First-principles data

Ba₄Mg₅La [P4/mmm, tetragonal] by SevenNet-0 (machine-learned potential) → ΔHf -0.06 eV/atom
ScBiSe₃ [Cm, monoclinic] by HSE06+D3(BJ) → theoretical band gap Eg 1.66 eV
Pt₂Cu₃ [P4/mmm, tetragonal], copper-site iron (site 2 of 4), 16.7% Fe by r2SCAN → electronic DOS in a window of about ±0.4 eV centered on the Fermi energy 0.514 states/eV per atom, DOS spin polarization near EF -17.03 %, net spin magnetisation per cell 3.934 μ_B, maximum local spin moment 3.369 μ_B
La2ZnGa2 [C2/m], neutral Ga vacancy (9-fold site), 30-atom cell, from the pure elements by LDA (remark: doubtful: it includes the strain energy of another functional's geometry) → energy of formation 2.10 eV